Simulation summary

Calculations on Cu2InAlO4 [P-3m1, No. 164] with WC yield a mean electron mass of 0.50 m_e.